First-principles data

ordered Mg0.6Hg0.4Se (No. 119) by the study of doping limits (r²SCAN+rVV10, against HSE06's band edges) → n-type dopability limit below the conduction-band minimum (CBM) -0.22 eV, E_F − E_V at the p-type doping limit 0.15 eV, higher of the two doping limits, each measured into the gap from its band edge 0.15 eV